Simulation summary

crystal & symmetry & theory & ΔH$_f$ [eV per atom] \\
\hline
Cl$_4$SeTe$_3$Zr$_2$ & #8 & r²SCAN+D3(BJ) & -1.4 \\